Crystal & Space group & Method & Result \\
\hline
MgCr3(SO4)3(SeO4)3 & P1 & r2SCAN+U & Cr 3d orbital occupancy per atom 4.0; mean energy of the filled chromium 3d states measured from the valence band edge -2.58 eV; Se 4p orbital occupancy per atom 1.4; mean energy of the filled selenium 4p states measured from the valence band edge -6.10 eV; S 3p orbital occupancy per atom 1.2; mean energy of the filled sulfur 3p states measured from the valence band edge -6.73 eV \\
PtPd$_{3}$La$_{2}$Si$_{4}$ & P-4m2 & DFT (r2SCAN) & Pt 5d orbital occupancy per atom 8.9; centre of gravity of the occupied Pt 5d states with respect to the Fermi energy -4.00 eV; Si 3p orbital occupancy per atom 2.8; centre of gravity of the occupied Si 3p states with respect to the Fermi energy -3.46 eV \\
PtYGe & Imm2 & DFT (r2SCAN) & Y 4d orbital occupancy per atom 2.0; centre of gravity of the occupied Y 4d states with respect to the Fermi energy -2.94 eV; Pt 5d orbital occupancy per atom 9.0; centre of gravity of the occupied Pt 5d states with respect to the Fermi energy -3.75 eV; Ge 4s orbital occupancy per atom 1.4; centre of gravity of the occupied Ge 4s states with respect to the Fermi energy -9.20 eV \\
BeH$_{2}$Br$_{2}$ & C2/c & r2SCAN+rVV10 & H 1s orbital occupancy per atom 1.0; mean energy of the filled hydrogen 1s states measured from the valence band edge -4.17 eV; Br 4p orbital occupancy per atom 5.2; mean energy of the filled bromine 4p states measured from the valence band edge -2.12 eV \\
La$_{2}$HTe$_{2}$F & P-6m2 & DFT (r2SCAN) & Te 5s orbital occupancy per atom 1.7; mean energy of the filled tellurium 5s states measured from the valence band edge -9.83 eV; Te 5p orbital occupancy per atom 4.5; mean energy of the filled tellurium 5p states measured from the valence band edge -1.32 eV; F 2p orbital occupancy per atom 5.5; mean energy of the filled fluorine 2p states measured from the valence band edge -5.60 eV \\
Zn$_{2}$Ni$_{9}$La & P4/mbm & DFT (r2SCAN) & La 5d orbital occupancy per atom 2.7; centre of gravity of the occupied La 5d states with respect to the Fermi energy -2.93 eV; La 4f orbital occupancy per atom 0.2; centre of gravity of the occupied La 4f states with respect to the Fermi energy -1.95 eV; Ni 3d orbital occupancy per atom 8.9; centre of gravity of the occupied Ni 3d states with respect to the Fermi energy -2.18 eV \\
AuAgSc$_{2}$ & P4/mmm & DFT (r2SCAN) & Sc 3d orbital occupancy per atom 1.9; centre of gravity of the occupied Sc 3d states with respect to the Fermi energy -2.11 eV; Ag 4d orbital occupancy per atom 9.7; centre of gravity of the occupied Ag 4d states with respect to the Fermi energy -5.31 eV; Au 5d orbital occupancy per atom 9.6; centre of gravity of the occupied Au 5d states with respect to the Fermi energy -5.26 eV \\
AgPbPuSe3 & P21/m & r2SCAN+rVV10 & Ag 4d orbital occupancy per atom 9.8; mean energy of the filled silver 4d states measured from the valence band edge -4.45 eV; Pb 6s orbital occupancy per atom 1.9; mean energy of the filled lead 6s states measured from the valence band edge -8.04 eV; Pb 6p orbital occupancy per atom 1.5; Pu 6d orbital occupancy per atom 2.1 \\
CoMoVTi & P4mm & DFT (r2SCAN) & Co 3d orbital occupancy per atom 7.8; centre of gravity of the occupied Co 3d states with respect to the Fermi energy -2.41 eV \\
MnCrWTi & F-43m & DFT (r2SCAN) & Mn 3d orbital occupancy per atom 5.9; centre of gravity of the occupied Mn 3d states with respect to the Fermi energy -1.84 eV \\
Li$_{3}$KGeO$_{4}$ & P-1 & DFT (r2SCAN) & K 3p orbital occupancy per atom 6.0; mean energy of the filled potassium 3p states measured from the valence band edge -11.56 eV; Ge 4s orbital occupancy per atom 0.5; mean energy of the filled germanium 4s states measured from the valence band edge -5.88 eV; Ge 4p orbital occupancy per atom 1.0; mean energy of the filled germanium 4p states measured from the valence band edge -3.07 eV \\
SnRb$_{2}$Te$_{3}$ & P-1 & r2SCAN+rVV10 & Rb 4p orbital occupancy per atom 6.0; mean energy of the filled rubidium 4p states measured from the valence band edge -10.71 eV; Sn 5s orbital occupancy per atom 1.3; mean energy of the filled tin 5s states measured from the valence band edge -7.53 eV; Sn 5p orbital occupancy per atom 2.3; Te 5s orbital occupancy per atom 1.8 \\
Cu$_{4}$Ca$_{3}$Ba$_{2}$TlO$_{11}$ & Pmm2 & DFT (r2SCAN) & Cu 3d orbital occupancy per atom 9.2; centre of gravity of the occupied Cu 3d states with respect to the Fermi energy -2.81 eV; O 2p orbital occupancy per atom 5.2; centre of gravity of the occupied O 2p states with respect to the Fermi energy -2.46 eV \\
VPu$_{2}$Tl$_{3}$Se$_{6}$ & C2/m & r2SCAN+rVV10 & Tl 6s orbital occupancy per atom 1.9; centre of gravity of the occupied Tl 6s states with respect to the Fermi energy -5.06 eV; Tl 6p orbital occupancy per atom 0.9; Pu 6d orbital occupancy per atom 2.2; Pu 5f orbital occupancy per atom 5.3; centre of gravity of the occupied Pu 5f states with respect to the Fermi energy -1.16 eV \\
C$_{8}$H$_{8}$BrClO & P2$_{1}$/c & r2SCAN+rVV10 & Br 4p orbital occupancy per atom 5.1; mean energy of the filled bromine 4p states measured from the valence band edge -2.29 eV; Cl 3p orbital occupancy per atom 5.1; mean energy of the filled chlorine 3p states measured from the valence band edge -3.31 eV \\
YLa$_{2}$Na$_{3}$Se$_{6}$ & C2/m & r2SCAN+rVV10 & La 5d orbital occupancy per atom 1.8; La 4f orbital occupancy per atom 0.2; mean energy of the filled lanthanum 4f states measured from the valence band edge -0.79 eV; Y 4d orbital occupancy per atom 1.7; Se 4p orbital occupancy per atom 4.9; mean energy of the filled selenium 4p states measured from the valence band edge -1.33 eV \\
Au$_{2}$CoLa$_{8}$ & C2/m & DFT (r2SCAN) & Au 5d orbital occupancy per atom 9.5; centre of gravity of the occupied Au 5d states with respect to the Fermi energy -5.11 eV \\
Mg6Ni5Rh & Cmmm & DFT (r2SCAN) & Ni 3d orbital occupancy per atom 9.1; centre of gravity of the occupied Ni 3d states with respect to the Fermi energy -1.63 eV; Rh 4d orbital occupancy per atom 9.0; centre of gravity of the occupied Rh 4d states with respect to the Fermi energy -2.32 eV \\
Sc2Pd2In & P4/mbm & DFT (r2SCAN) & In 5p orbital occupancy per atom 2.5; centre of gravity of the occupied In 5p states with respect to the Fermi energy -2.49 eV \\
PaK$_{3}$Si$_{2}$O$_{8}$ & P-3m1 & DFT (r2SCAN) & K 3p orbital occupancy per atom 6.0; mean energy of the filled potassium 3p states measured from the valence band edge -12.25 eV; Pa 6d orbital occupancy per atom 1.7; mean energy of the filled protactinium 6d states measured from the valence band edge -3.98 eV; Pa 5f orbital occupancy per atom 1.5; mean energy of the filled protactinium 5f states measured from the valence band edge -2.91 eV \\
Ni$_{2}$P$_{5}$O$_{15}$ & P2/c & r2SCAN+U & Ni 3d orbital occupancy per atom 8.0; centre of gravity of the occupied Ni 3d states with respect to the Fermi energy -2.75 eV; P 3p orbital occupancy per atom 1.1; centre of gravity of the occupied P 3p states with respect to the Fermi energy -6.06 eV; O 2p orbital occupancy per atom 5.0; centre of gravity of the occupied O 2p states with respect to the Fermi energy -3.28 eV \\
Rh$_{4}$RuY$_{5}$ & P4/mmm & DFT (r2SCAN) & Y 4d orbital occupancy per atom 2.0; centre of gravity of the occupied Y 4d states with respect to the Fermi energy -2.31 eV; Ru 4d orbital occupancy per atom 7.5; centre of gravity of the occupied Ru 4d states with respect to the Fermi energy -1.53 eV; Rh 4d orbital occupancy per atom 8.4; centre of gravity of the occupied Rh 4d states with respect to the Fermi energy -2.38 eV \\
In$_{3}$CeBr$_{6}$ & P2$_{1}$/c & r2SCAN+U & Ce 5d orbital occupancy per atom 1.6; Ce 4f orbital occupancy per atom 1.2; mean energy of the filled cerium 4f states measured from the valence band edge -0.11 eV; In 5s orbital occupancy per atom 1.9; mean energy of the filled indium 5s states measured from the valence band edge -2.47 eV; In 5p orbital occupancy per atom 0.8 \\
AgPt$_{5}$Sc$_{4}$ & P4/mmm & DFT (r2SCAN) & Sc 3d orbital occupancy per atom 1.8; centre of gravity of the occupied Sc 3d states with respect to the Fermi energy -3.03 eV; Pt 5d orbital occupancy per atom 9.0; centre of gravity of the occupied Pt 5d states with respect to the Fermi energy -3.61 eV; Ag 4d orbital occupancy per atom 9.8; centre of gravity of the occupied Ag 4d states with respect to the Fermi energy -4.94 eV \\
IrRh$_{3}$Sr$_{2}$ & R-3m & DFT (r2SCAN) & Rh 4d orbital occupancy per atom 8.5; centre of gravity of the occupied Rh 4d states with respect to the Fermi energy -1.99 eV; Ir 5d orbital occupancy per atom 8.1; centre of gravity of the occupied Ir 5d states with respect to the Fermi energy -2.33 eV \\
Ga$_{4}$Pb$_{4}$GeS$_{12}$ & P-42$_{1}$c & DFT (r2SCAN) & Ge 4s orbital occupancy per atom 1.2; mean energy of the filled germanium 4s states measured from the valence band edge -9.70 eV; Ge 4p orbital occupancy per atom 2.2; S 3p orbital occupancy per atom 4.6; mean energy of the filled sulfur 3p states measured from the valence band edge -1.93 eV \\
Ni$_{4}$Ca$_{2}$Ge$_{3}$ & Cmce & DFT (r2SCAN) & Ni 3d orbital occupancy per atom 9.0; centre of gravity of the occupied Ni 3d states with respect to the Fermi energy -1.95 eV; Ge 4s orbital occupancy per atom 1.5; centre of gravity of the occupied Ge 4s states with respect to the Fermi energy -9.08 eV; Ge 4p orbital occupancy per atom 3.3; centre of gravity of the occupied Ge 4p states with respect to the Fermi energy -3.51 eV \\
Ba2(CN2)F2 & P-3m1 & DFT (r2SCAN) & Ba 5p orbital occupancy per atom 5.9; mean energy of the filled barium 5p states measured from the valence band edge -11.16 eV; C 2p orbital occupancy per atom 2.0; mean energy of the filled carbon 2p states measured from the valence band edge -4.03 eV; N 2p orbital occupancy per atom 4.2; mean energy of the filled nitrogen 2p states measured from the valence band edge -2.28 eV \\
CuAg$_{3}$S$_{2}$ & I4$_{1}$/a & DFT (r2SCAN) & Ag 4d orbital occupancy per atom 9.8; mean energy of the filled silver 4d states measured from the valence band edge -3.58 eV; Cu 3d orbital occupancy per atom 9.7; mean energy of the filled copper 3d states measured from the valence band edge -2.03 eV; S 3p orbital occupancy per atom 4.9; mean energy of the filled sulfur 3p states measured from the valence band edge -3.19 eV \\
Y$_{6}$As$_{5}$F & C2/m & DFT (r2SCAN) & Y 4d orbital occupancy per atom 2.0; centre of gravity of the occupied Y 4d states with respect to the Fermi energy -3.41 eV; As 4s orbital occupancy per atom 1.5; centre of gravity of the occupied As 4s states with respect to the Fermi energy -11.31 eV; As 4p orbital occupancy per atom 4.0; centre of gravity of the occupied As 4p states with respect to the Fermi energy -3.25 eV \\
VAuS$_{2}$ & P6$_{3}$/mmc & DFT (r2SCAN) & Au 5d orbital occupancy per atom 9.6; mean energy of the filled gold 5d states measured from the valence band edge -3.98 eV; V 3d orbital occupancy per atom 3.9; mean energy of the filled vanadium 3d states measured from the valence band edge -2.36 eV; S 3p orbital occupancy per atom 4.5; mean energy of the filled sulfur 3p states measured from the valence band edge -4.39 eV \\
Ru$_{5}$Ti$_{4}$Zr & P4/mmm & DFT (r2SCAN) & Zr 4d orbital occupancy per atom 3.0; centre of gravity of the occupied Zr 4d states with respect to the Fermi energy -3.04 eV; Ti 3d orbital occupancy per atom 2.7; centre of gravity of the occupied Ti 3d states with respect to the Fermi energy -2.73 eV; Ru 4d orbital occupancy per atom 7.4; centre of gravity of the occupied Ru 4d states with respect to the Fermi energy -2.98 eV \\